Computed values

Task: estimate the r²SCAN result for the sodium plumbite(010) surface in #19 (film thickness 13.5 Å).
Answer: ionisation energy 4.13 eV

Task: estimate the LDA result for the (100) surface of CdZn4Se5 in I-4m2 (6.0 Å film).
Answer: ⟨dNN⟩ 2.402 angstrom, film thickness measured between the outermost atomic centers 4.508 angstrom and closest atom–atom distance 2.366 angstrom